Calculated properties

Zr3Cu4Si2 (P-62m, #189) by DFT-r2SCAN => second-largest principal plasma energy ħω_p as a fraction of the largest 0.87, α_sol (flat surface) 47 %, luminous transmittance in daylight (10 nm film) 19 %, plasmonic quality factor −ε1/ε2 at 633 nm 0.00, optical reflectivity at a wavelength of 633 nm 53 %, ΔR between polarizations at 633 nm 5 points
melilite-type Y2Be2SiO7 by DD-RSH-CAM with spin-orbit coupling => calculated excess of the smallest direct bandgap over the fundamental bandgap at the DD-RSH-CAM level 0.00 eV
RbInBr4 (Pnna, #52) by G₀W₀@r²SCAN => G0W0 onset of fast impact ionisation for electrons 10.94 eV, calculated G₀W₀ bandgap Eg entering the impact ionisation rates 6.03 eV, G0W0 onset energy for rapid impact ionization by hot holes 12.6 eV, G_0W_0 lifetime τe at E − E_CBM = 15 eV 1.81 fs
Y4C2F (Imma, #74), (1 1 0) surface by DFT-r2SCAN => surface energy γ 1.02 J/m^2
ordered Mg0.5Hg0.5Te (I-42d, #122) by r²SCAN, on the structure from HSEsol, of the electrons alone, at long wavelengths => refractive index n (r2SCAN) 2.750, r²SCAN-calculated refractive index anisotropy Δn 0.024
Li2Ca6Zn (Fmmm, #69) by DFT-r2SCAN => calculated electronic band gap 0.00 eV
Sc2IrO6 (P321, #150), gap: HSE06, wavelength: 329, period: 90, width: 27, height: 135 by Meep, on r²SCAN with the gap of HSE06 => wire-grid polarizer extinction ratio at 329 nm 15.2 dB, TM transmittance of the wire-grid polarizer at 329 nm 70 %
Rh2Se3 (Pbcn, #60) by r²SCAN+rVV10 => heat of formation -0.52 eV atom⁻¹